Compound  Space group  Case  Functional  Remark  Result
MoSe₂  -  nanosheet  r²SCAN  -  calculated Eg^dir 1.527 eV
MgTlH3  Pm-3m  -  TASK  -  hole effective mass (harmonic mean over directions) 0.470 m₀
SnPtS₄  P3̄m1  -  MACE-MPA-0+D3(BJ) (machine-learned potential)  -  V/N 20.7 Å³ per atom
CuAu-ordered GaAlN₂  P4̄m2  [001] axis strained uniaxially by -3%  GGA-PBE  -  unit-cell edge length a 3.202 Å; cell length c 4.329 Å; calculated density 4.667 g cm⁻³; average nearest-neighbour interatomic distance 1.917 Å; shortest center-to-vertex distance in the Ga coordination polyhedron 1.963 Å; longest Ga–neighbour distance in the first coordination sphere 1.963 Å
Pb₂HfRuO₆  P4/mmm  -  GGA-PBEsol  -  magnetic moment per atom 0.12 μB per atom
Al₄P₃As  Amm2  -  GFN1-xTB (tight binding)  -  V/N 21.4 Å³ per atom
BaGaGeH  P3m1  (112̄0) plane strained biaxially by +1.5%  r²SCAN  -  lowest ω_opt(Γ) (< 0 if imaginary) 95.04 1/cm
HfB  Fm3̄m  in the HfC lattice  GGA-PBEsol  -  density of states N(E) averaged over approximately EF ± 0.2 eV 0.483 states/eV per atom; average Fermi velocity 7.369 10⁵ m/s; Voigt–Reuss–Hill shear modulus 120.5 GPa; Young's modulus (Voigt–Reuss–Hill average) 316.2 GPa; elastic constant C11 638.4 GPa; elastic constant C12 101.3 GPa
WMo₃S₈  P6̄m2  -  LDA  -  conduction-band effective mass 0.68 m₀
Si4GeSn3  Cm  -  PET-OMat-S (machine-learned potential)  -  heat of formation 0.15 eV/atom
CsPbClI2  Pmmm  at 3 GPa  GGA-PBE  doubtful  conduction-band effective mass 0.34 m₀
Sr3TiRuO7  I4mm  -4.5% biaxial strain in the (110) plane, other dimensions held  GGA-PBEsol  -  density of states N(E) averaged over approximately EF ± 0.4 eV 0.258 states/eV per atom; spin polarization near the Fermi level 2.94 %; E_strained − E_unstrained 68.67 meV atom⁻¹; avg. in-plane stress (+ = tension) -21.33 GPa